DFT results

compound; symmetry; experimental value; theory; formation energy [eV per atom]
tetragonal CuGaCl4; P-42c; -; r2SCAN meta-GGA; -1.11
orthorhombic SrSeF; Cmce; -; vdW-DF3-opt2; -2.74
V5Ge3; I4/mcm; formation enthalpy -331.8 kJ/mol (tetragonal, 298 K); r2SCAN meta-GGA; -0.42
rhombohedral Cs2KPd2; R-3; -; r2SCAN meta-GGA; 0.14
hexagonal PbTaS2; P-6m2; -; DFT (PBE); -0.88
triclinic Si4BAsO12; P1; -; r2SCAN meta-GGA; -2.58
hexagonal ScInS2; P63/mmc; -; r2SCAN meta-GGA; -1.51
tetragonal AcGaSi; I41md; -; r2SCAN meta-GGA; -0.71